First-principles data

Compound; System; Theory; Remark; Result
3-atom Rh cluster on the Al(111) surface; lowest-energy configuration found, surface reaction allowed; r2SCAN+rVV10; "this method missed its lab check; may include a change of the surface itself; it reacts with the surface, and a lower structure may well be missing"; "energy gain per atom on clustering of isolated adatoms (positive if clustering is favorable) 0.94 eV; per-atom energy with the bulk metal as zero -0.68 eV; cohesive energy per atom of the adsorbed cluster, including its bonding to the surface, vs. free atoms (positive = bound) 6.47 eV"
amorphous In-Ga-Zn-O (In:Ga:Zn = 5:1:6); "Zn atom (neighbours O at 1.94, 1.97, 1.97 and 2.10 Å; nearest metal In at 3.05 Å; 2.45 Å from the defect) at interstitial H (charge +1; as a hydroxyl; nearest metals Zn at 2.3 Å, Zn at 2.5 Å, In at 2.5 Å, In at 2.7 Å and In at 2.9 Å)"; LAK on r2SCAN geometries; "such values missed their lab check; a learned potential made the glass"; "C_Q(⁶⁷Zn) 24.1 MHz; quadrupolar asymmetry 0.62"
clean TiN(100) vs. amorphous Si3N4 (4.3 NH2/nm², 4.3 NH/nm²); "initial uptake of tricarbonyl(trimethylenemethane)ruthenium after the inhibitor CF3COOH (100 Pa; a layer with a one-molecule gap in each cell wherever it stays), p_precursor = 10 Pa"; transition-state theory on r2SCAN+rVV10 (no better than guessing on published processes); "this method missed its lab check on sticking probabilities; first steps on ideal surfaces, not a film's selectivity; one patch of a glass that a learned potential made; the limits are for a further step that takes 1 s or no time; the slab has a lower form; this approach missed its lab check on selectivity; uptake on Si3N4 is rough; uptake on TiN(100) is rough"; "lower limit of log10 of the uptake rate on TiN(100) over that on Si3N4 at 150 °C -11.1; lower limit of log10 of the uptake rate on TiN(100) over that on Si3N4 at 250 °C -11.5; lower limit of log10 of the uptake rate on TiN(100) over that on Si3N4 at 350 °C -11.8; log10 of the TiN(100)/Si3N4 uptake rate ratio, upper limit, at 150 °C 7.3; log10 of the TiN(100)/Si3N4 uptake rate ratio, upper limit, at 250 °C 6.1; log10 of the TiN(100)/Si3N4 uptake rate ratio, upper limit, at 350 °C 4.8"
CH3CO(a) → CH3C(a) + O(a) on CoSi2(110)-Co/Si; -; RPBE//rev-vdW-DF2; -; activation barrier relative to the adsorbed reactant 0.69 eV